Simulation summary

r²SCAN gives tetra-auricupride (AuCu) (remark: not checked against measurements; the lattice has imaginary phonons at 295 K in one or more functionals) a ballistic conductance per unit area across the (001) plane of 0.876 ×10¹⁵ S/m², a ballistic conductance per unit area across the (100) plane of 0.997 ×10¹⁵ S/m², a ballistic conductance per unit area across the (110) plane of 0.944 ×10¹⁵ S/m², a ballistic conductance per unit area across the (101) plane of 0.916 ×10¹⁵ S/m², a ballistic conductance per unit area across the (111) plane of 0.963 ×10¹⁵ S/m² and a direction-averaged specific Sharvin conductance of 0.942 ×10¹⁵ S/m².